First-principles data

Q: What does r2SCAN meta-GGA give for Ge3P4 (space group I-42m)?
A: The volumetric mass density is 3.93 g cm⁻³, the energy above the lowest-energy combination of other phases is 47 meV per atom and the cohesive energy (E_coh) is 3.57 eV/atom.